First-principles data

PET-OMat-S (machine-learned potential) gives rhombohedral Co4CrFeGe2 (space group R-3m, rhombohedral) (-2% biaxial strain in the (0001) plane) a strain energy of 11.98 meV per atom and a mean in-plane stress σ∥ (positive = tensile) of -8.297 GPa.
PET-OMAD-S (machine-learned potential) predicts that C16 NiZr2 (+2% biaxial strain in the (001) plane) has a strain energy of 7.644 meV per atom and a mean in-plane stress σ∥ (positive = tensile) of 3.357 GPa.
EAM (force field) predicts that hexagonal Mg2Ni (space group P6_222, hexagonal) (+2.4% biaxial strain in the (11-20) plane, other dimensions held) (remark: doubtful: it relaxed to a cell whose proportions differ from the given one's by over 8%) has a strain energy of 8.100 meV per atom and a mean in-plane stress σ∥ (positive = tensile) of 2.628 GPa.
MEAM (force field) gives hexagonal close-packed metallic lithium (-1% uniaxial strain along [11-20]) a strain energy of 0.095 meV per atom and a uniaxial normal stress (compression negative) of -0.146 GPa.